Computed values

Formula  Space group  Case  Functional  Remark  Result
Sr2Cu3O5  Cmmm  -  BEEF-vdW  -  mean atomic volume 14 Å3/atom
Al5N2As3  R3m  -  rev-vdW-DF2  -  mean density of states in a window of roughly ±0.2 eV centred on EF 0.091 states/eV per atom
LiNiP  P4/nmm  -  WC  -  calculated band gap 0.0 eV
MgRh5  R32  -  HISS  without LO-TO splitting  maximum zone-center phonon frequency (no LO-TO splitting) 331 cm-1
Cs3KAu2AsP  Pm  -1% biaxial strain in the (001) plane  DD-r2SCANH  -  calculated direct band gap 1.849 eV
SrNiF6  R-3  on the lattice of CaNiF6  r²SCAN  -  total (electronic + ionic) dielectric constant 7
Ca2RuZn3  R-3m  -  SG4  -  formation energy from the elements -0.2 eV atom⁻¹
Mn2Ga2Ge  P-3m1  -  GGA-PBEsol  -  lowest zone-center optical phonon frequency (negative if imaginary) 73.37 cm-1
Hf2SSe2Te  P3m1  on the lattice of Ge2SSe2Te  SCAN+rVV10  -  mean density of states in a window of roughly ±0.2 eV centred on EF 0.240 states/eV per atom
Li3VSe4  P-43m  -  HSE06  -  formation energy from the elements -1.1 eV atom⁻¹
YPdZn  Cmcm  -  BEEF-vdW  -  mean density of states in a window of roughly ±0.2 eV centred on EF 0.598 states/eV per atom
Al2B4N5As  R3  -  LDA  -  formation energy from the elements -1.0 eV atom⁻¹